First-principles data

HSE06 ΔSCF on r2SCAN+rVV10 geometries gives a C atom (in C2H5Ga; bonded to 2 H, C and Ga) of the adsorbed product of the step O-H* + O-GaEt2* → (O)2GaEt* + C2H6 (earlier: GaEt3 binds at O-H and loses Et as C2H6) on (0001)-oriented α-Al₂O₃ with its surface hydroxylated to 15.3 bridging OH per nm² (surface coverage 0.73 nm⁻²) (remark: its lab check passed, but had no case like this; the product may have lower forms) a binding energy E_b of the carbon 1s level with respect to the vacuum level of the surface without adsorbates (calibrated to one measured line) of 288.41 eV. optB88-vdW//rev-vdW-DF2 predicts that the reaction N2H4* → 2 NH2* on Ru(10-15) precovered with 8.9 O per nm² (1.35 nm² cell) (remark: the same calculation in rev-vdW-DF2 missed its lab check on clean surfaces' barriers; the layer rearranges into a higher form than its reference, and a lower one may exist; the search may have missed a lower arrangement of the layer; any barrier to entering the layer is left out) has an energy of the activated complex relative to the reactant in the gas phase of -1.39 eV. DFT-r2SCAN gives Zr-substituted Hf site at the (-111) twin boundary of monoclinic-phase HfO₂ (in charge state 0, with 1.32 nm² of boundary area per solute atom) (remark: not checked against measurements) an energy change on moving the solute from a substitutional site in bulk HfO₂ to the most stable segregation site of -0.11 eV. rev-vdW-DF2//r2SCAN+rVV10 predicts that the reaction N-H* + Ta(NtBu)(NEt2)3 → N-Ta(NHtBu)(NEt2)3* (addition across a double bond) on β-Si₃N₄(0001) surface with 6.0 NH₂/nm² and 6.0 NH/nm² (in-plane supercell area of 1.50 nm²) (remark: not checked against measurements) has a ΔE‡ relative to the adsorbed reactants of 1.71 eV, a ΔE_TS (vs. separated reactants) of 0.84 eV, a reverse barrier height of 0.30 eV and an overall activation energy (maximum energy increase from any state to any later state) of 1.71 eV. DFT-r2SCAN predicts that an additional Cl atom in a-Ti₃₅Al₁₅N₅₀ (one amorphous cell, bottleneck saddle of the minimum-barrier percolation path, Al 2.14 Å, Ti 2.32 Å, Ti 2.36 Å, Ti 2.63 Å nearby, zero-point energy excluded) (remark: not checked against measurements; the glass itself settled at a site, which makes this unsure; the glass itself settled at a saddle, which makes this unsure; a cell of the glass isn't fully settled; the settled glass's own saddles weren't calculated, which makes the barrier unsure; a most stable site has a host atom moved to another place, and a lower one may have been missed; one hop may have a higher saddle; an unconverged hop may be higher; for H in metallic glasses such barriers are mostly above the measured ones; a learned potential made the glass) has an activation energy of the diffusion coefficient of 4.14 eV. rev-vdW-DF2 gives Ru(cyclo[CH₂CHCHCHCHCH])(C₆H₆)* → Ru(C₆H₆)* + cyclo[CH₂CHCHCHCHCH]* on the Al/Ru-terminated RuAl(110) surface (remark: this method missed its lab check; an adsorbate's ring lies on the surface, and has nearly left its metal) an activation energy from the adsorbed reactant of 0.47 eV. DFT-r2SCAN gives in-plane Cl diffusion at the Rh(111)/TiN(111) coincidence interface (Ti-terminated TiN) (16:13 coincidence cell, rotation angle 13.9°, TiN strained by -0.4% and -0.4%) (remark: this method missed its lab check; an idealized interface) an energy of Cl in the substitutional position above its ground-state configuration there of 0.23 eV, a ΔE(Cl_Rh–V_Rh) vs. the lowest-energy Cl configuration there of 0.00 eV and a ΔE_int for Cl (interstitial or interstitialcy, relative to the most stable Cl state there) of 1.89 eV. DFT-r2SCAN gives an O atom (bonded to 3 Ga; 2.78 Å from the defect) at an O vacancy (charge +2; the missing O was bonded to 3 Ga; nearest metals Ga at 1.6 Å, Ga at 2.5 Å, Ga at 2.7 Å, Ga at 3.2 Å and Ga at 3.3 Å) in amorphous Ga2O3 (remark: such values missed their lab check; a learned potential made the glass) a C_Q(¹⁷O) of 5.78 MHz and an electric field gradient asymmetry parameter of 0.76. HSE06 on r2SCAN geometries gives the O atom (of those within 4 Å) whose 1s level changes most at interstitial H (charge -1) in In-Ga-Zn oxide (amorphous, 3:1:1 metal atomic ratio) (remark: such values missed their lab check; a learned potential made the glass; some sites aren't minima in HSE06; some sites include a lasting rearrangement of the glass; most sites probably have a lower form) an absolute value of C_Q(¹⁷O), averaged over 32 sites of 4.01 MHz, a smallest absolute ¹⁷O NQCC (C_Q) of 32 oxygen sites of 1.97 MHz, a maximum magnitude of the ¹⁷O quadrupolar coupling constant C_Q over 32 sites of 5.54 MHz, a 1σ width of the distribution of oxygen-17 quadrupolar coupling (C_Q) magnitudes over 32 sites of 1.13 MHz, a mean abs(C_Q) of ¹⁷O bonded to 2 In and 1 Ga (3 sites) of 4.90 MHz and a mean abs(C_Q) of ¹⁷O bonded to 2 In and 1 Zn (4 sites) of 4.64 MHz. PBE0-D3(BJ)/SMD//B3LYP-D4 gives the reaction of Si(NHSiH₃)₂(NH₂)-NH₂ (Si3N4 cluster model) with two HF in water to break the Si–N bond (associative mechanism, 3 additional explicit waters, preformed etchant complex at 1 mol/L) (remark: this method missed its lab check) a G(product complex) − G(separated reactants) at 25 °C of -100.4 kJ/mol. transition-state theory on HSE06-D3(BJ)//r2SCAN+rVV10 predicts that the reaction O-SiH2(NMe2)* + H2O → O-SiH2(OH)* + HNMe2 (co-reactant's ligand exchange; following O-H* + SiH2(NMe2)2 → O-SiH2(NMe2)* + HNMe2; the grafted Si is bonded to one O of the surface) on α-cristobalite SiO₂(101) surface with 4.9 single silanol groups/nm² (in-plane supercell area of 1.63 nm²) (remark: r2SCAN+rVV10 missed its lab check on barriers) has a log10 k for the surface reaction of the adsorbed reactant (k in s⁻¹, 300 °C) of 5.5 and a log10 k for the surface reaction of the adsorbed reactant (k in s⁻¹, 400 °C) of 6.3. optB86b-vdW on r2SCAN geometries gives Os diffusing by the vacancy mechanism in nickel monosilicide (NiSi) (#62) (substitutional on the Ni site, paired with a Ni vacancy, b < a < c setting) (remark: not checked against measurements; activation energies built on it missed their lab check) an E_m along [100] of 3.06 eV, an upper limit on the migration energy for diffusion in all three dimensions of 3.06 eV and an energy of the highest solute–vacancy exchange transition state above the lowest-energy solute–vacancy pair of 3.06 eV.